Calculated properties

DFT-r2SCAN predicts that ScZr2Co3 in P-3m1 has a principal component of the electric field gradient at the scandium site of 0.08 ×10²¹ V/m², an electric field gradient asymmetry η at the scandium nucleus of 0.00, a Sc quadrupolar coupling magnitude of 0.420 MHz and a frequency of the uppermost Sc NQR line of 0.090 MHz.

DFT-r2SCAN predicts that Sr2Rh3AgSb4 in P-4m2 has a principal component of the electric field gradient at the strontium site of -1.29 ×10²¹ V/m², an electric field gradient asymmetry η at the strontium nucleus of 0.68, a Sr quadrupolar coupling magnitude of 9.50 MHz, a frequency of the uppermost Sr NQR line of 1.52 MHz, a principal component of the electric field gradient at the silver site of 1.62 ×10²¹ V/m² and an electric field gradient asymmetry η at the silver nucleus of 0.00.

r2SCAN+U gives AgCoPuCl6 in P-31c a principal component of the electric field gradient at the silver site of -0.53 ×10²¹ V/m², an electric field gradient asymmetry η at the silver nucleus of 0.51, a principal component of the electric field gradient at the cobalt site of 7.98 ×10²¹ V/m², an electric field gradient asymmetry η at the cobalt nucleus of 0.05, a Co quadrupolar coupling magnitude of 81.0 MHz and a frequency of the uppermost Co NQR line of 17.4 MHz.

r2SCAN+rVV10 predicts that LaMgInSe3 in Cmcm has a principal component of the electric field gradient at the lanthanum site of 8.38 ×10²¹ V/m², an electric field gradient asymmetry η at the lanthanum nucleus of 0.37, a La quadrupolar coupling magnitude of 41.7 MHz, a frequency of the uppermost La NQR line of 8.82 MHz, a principal component of the electric field gradient at the magnesium site of -1.28 ×10²¹ V/m² and an electric field gradient asymmetry η at the magnesium nucleus of 0.27.